{"compound": "a 5-atom Ni cluster on TiN(111), with a full layer of NH in the places of the next N", "system": "lowest flat-lying form", "method": "r2SCAN+rVV10", "remark": "an idealized termination; the flat form isn't level", "minimum Ni–Ni distance within the cluster [Å]": 2.26, "min. distance to a surface nitrogen atom [Å]": 1.84, "qB(cluster) [e]": 1.49, "net Hirshfeld spin moment of the cluster [μ_B]": 1.4, "cluster–support adhesion energy, E_adh (gas-phase cluster fixed in the adsorbed geometry as reference, positive for binding) [eV]": 5.13}